Simulation summary

compound & symmetry & case & method & remark & result & lab value \\
\hline
RhNiCu2 & Pmm2, #25 & - & r2SCAN+rVV10 & - & V/N 12 Å3/atom & - \\
TiSnPtTe6 & P3m1, #156 & - & HSE06+D3(BJ) & without LO-TO splitting & highest Γ-point phonon frequency 274 1/cm & - \\
Hf4PtCu & P4/mmm & - & DFT (PBEsol) & - & ρ(300 K) 37 uOhm cm & - \\
TiNiCuAl & F-43m, #216 & under biaxial strain of -1% in the (001) plane & HSE06 hybrid DFT & - & lowest optical phonon frequency at Γ (imaginary shown as negative) 132.2 1/cm & - \\
V2MoO8 & Cmm2, #35 & -1% uniaxial strain parallel to [001] & r2SCAN meta-GGA & - & longest V bond length in the first coordination shell 2.006 Å; average transverse strain 0.118 % & - \\
ZrV5Ga2N2 & Amm2 & - & r2SCAN meta-GGA & - & formation energy from the elements -0.8 eV atom⁻¹ & - \\
WC & Cmcm & - & DFT-LDA & - & formation energy from the elements 0.3 eV atom⁻¹ & WC (α, P-6m2): formation enthalpy -9.67 kcal/mol (298.15 K) \\
B2 MnPd & Pm-3m & +2.4% biaxial strain in the (001) plane & r2SCAN meta-GGA & not the ground state; doubtful & average Fermi velocity 6.868 10⁵ m/s; elastic strain energy -7.170 meV/atom & - \\
Pb2H2O2ClBr & P3m1, #156 & - & r2SCAN meta-GGA & - & ε(0) 18 & - \\
ordered YSc0.5In0.5N2 & P4/mmm, #123 & under biaxial strain of +3% in the (001) plane & optB86b-vdW & - & elastic strain energy 24.00 meV/atom; direction-averaged in-plane stress σ_ip (positive for tension) 9.048 GPa & - \\
LaSn2 & Fd-3m, #227 & - & DFT (PBEsol) & - & K_0 58 GPa & - \\
MnPt3Ga2 & P-3m1 & - & r2SCAN+SOC & not the ground state & theoretical energy gap 0.0 eV & - \\
P4SeS & P-1 & - & r2SCAN+D3(BJ) & - & V/N 23 Å3/atom & - \\
ordered Rb0.5K0.5CaP & P4mm, #99 & - & DFT (PBEsol) & without LO-TO splitting & highest Γ-point phonon frequency 252 1/cm & - \\
Y6InBiO2 & Fm-3m, #225 & +0.5% uniaxial strain parallel to [110] & DFT-LDA & - & electronic density of states near the Fermi level (within about 0.2 eV) 0.855 states/eV per atom; elastic strain energy 0.177 meV/atom; longitudinal stress in uniaxial tension (+) or compression (−) 0.489 GPa & - \\
ZrTiSe3Te & P3m1 & - & HISS & - & electronic density of states near the Fermi level (within about 0.2 eV) 0.093 states/eV per atom & - \\
SrPt2Hg3 & P6/mmm, #191 & - & DFT (PBEsol) & without LO-TO splitting & highest Γ-point phonon frequency 174 1/cm & - \\
LaGaTe2 & Pmc21, #26 & - & HISS & - & V/N 29 Å3/atom & - \\
Zr4RuAlN2 & P-6m2, #187 & - & r2SCAN meta-GGA & - & phonon-limited in-plane resistivity ρ_ab at 300 K 49.66 uOhm cm; phonon-limited resistivity along the c axis at 300 K 75.95 uOhm cm; λ_ep 0.543; electronic mean free path at T = 300 K 3.708 nm & - \\
Li2PdIn & F-43m, #216 & - & DFT-LDA & - & electronic density of states near the Fermi level (within about 0.2 eV) 0.358 states/eV per atom; average Fermi velocity 9.058 10⁵ m/s & - \\
WPtRh & P4/nmm, #129 & - & HSE06 hybrid DFT & - & theoretical energy gap 0.0 eV & - \\
ordered Cd0.6Mg0.4S0.8Se0.2 & R3m, #160 & - & HSE06 hybrid DFT & - & theoretical smallest valence-to-conduction band gap at the same k-point 2.082 eV & - \\
PdAuIn4 & P4/mmm & - & optB88-vdW & - & formation energy from the elements -0.3 eV atom⁻¹ & - \\
InAl5Sb6 & R3, #146 & - & PET-OMAD-S (machine-learned potential) & - & arithmetic mean of the Voigt and Reuss shear moduli 25.25 GPa; VRH-averaged elastic modulus E 64.75 GPa; C11 85.89 GPa; C12 35.87 GPa; C13 26.41 GPa; C33 96.50 GPa & - \\